anti-ThCr2Si2-type La2BiO2 was studied in r2SCAN, where its calculated bandgap energy equals 0.00 eV.
Within HSE06, DyHS in P6_3/mmc (remark: 4f levels left out) is found to have a calculated bandgap energy of 2.60 eV.